Task: estimate the r²SCAN result for a (10-11) slab of Tb-Fe-Sn compound TbFe6Sn4 in R-3m.
Answer: surface energy 1.0 J/m2

Q: What does PBEsol give for the palladium gold oxide Pd5Au2O8 in P2_1/c?
A: The net magnetic moment is 0.0 μB/atom.